Calculated properties

a freestanding ZrO$_{2}$ membrane with (111) faces and 6 cation layers, derived from the monoclinic P21/c polymorph (clean surfaces, 2 La substituting for Zr and 1 O vacancy per 49 Å² cell, dopants in the subsurface (second) cation layer) was studied in r2SCAN+rVV10 (remark: not checked against measurements), where its ΔE$_{sol}$(La) (hex. La$_{2}$O$_{3}$ in, monoclinic ZrO$_{2}$ out) equals 0.115 eV per La and its doping-induced change in the vacuum level difference (dopant-side surface minus opposite surface) equals -0.65 eV.
Within PBEsol on r2SCAN+rVV10 geometries, a freestanding Hf$_{0.5}$Zr$_{0.5}$O$_{2}$ membrane with (001) faces and 6 cation layers, derived from the monoclinic P21/c polymorph (Hf and Zr alternating by plane, 2×1 in-plane cell, bare surfaces, substitutional La on Hf (2) and O vacancies (1) per 53 Å² cell, dopants in the outermost cation layer at the face with the lower undoped vacuum level) (remark: not checked against measurements; includes a lasting rearrangement of the host) is found to have a ΔE$_{sol}$(La) (hex. La$_{2}$O$_{3}$ in, monoclinic HfO$_{2}$ out) of -0.822 eV per La and a doping-induced change in the vacuum-level step (face with the higher undoped vacuum level minus face with the lower) of 1.59 eV.